{"formula": "trigonal ZrSn2O6", "sg": "P-31m", "case": "Sc(Zr) defect, 1-in-6 replacement", "xc": "EV93", "computed max. energy gap near E_F [eV]": 3.656, "computed gap between the highest occupied and lowest unoccupied levels [eV]": 0.000}
{"formula": "monoclinic Nb8V2Mo", "sg": "C2/m", "case": "(100) surface plane, 22.6 Å thick film", "xc": "DFT-HSE06", "electronic density of states near the Fermi level (within about 0.2 eV) [states/eV per atom]": 1.013}
{"formula": "Ga6AlP2As5", "sg": "Cm", "case": "Ge substituting for Ga (site 6 of 6), 1 in 12", "xc": "DFT-r2SCAN", "remark": "doubtful", "substitution energy E_sub [eV]": 1.72}
{"formula": "orthorhombic Ge2Si3C3", "sg": "Amm2", "case": "neutral V(C) defect (site 1 of 2), cell size N_atoms = 32", "xc": "SOGGA", "electronic density of states near the Fermi level (within about 0.4 eV) [states/eV per atom]": 0.115}